VBi (space group Pmma) by r²SCAN+rVV10 => N_3d(E_F) of V in states/(eV·V atom) 0.60, N_6s(E_F) of Bi in states/(eV·Bi atom) 0.016, N_6p(E_F) of Bi in states/(eV·Bi atom) 0.23
CrFe₂Ni (space group Cmm2, no. 35) by DFT-r2SCAN => N_3d(E_F) of Cr in states/(eV·Cr atom) 1.10, N_3d(E_F) of Fe in states/(eV·Fe atom) 0.46, N_3d(E_F) of Ni in states/(eV·Ni atom) 0.67
Pd₂₁Ge₈ (space group I4₁/a, no. 88) by DFT-r2SCAN => N_4d(E_F) of Pd in states/(eV·Pd atom) 0.20, N_4s(E_F) of Ge in states/(eV·Ge atom) 0.053, N_4p(E_F) of Ge in states/(eV·Ge atom) 0.32
Ca₃Mg₂In (space group P4/mmm, no. 123) by DFT-r2SCAN => N_3d(E_F) of Ca in states/(eV·Ca atom) 0.58, N_5s(E_F) of In in states/(eV·In atom) 0.038, N_5p(E_F) of In in states/(eV·In atom) 0.53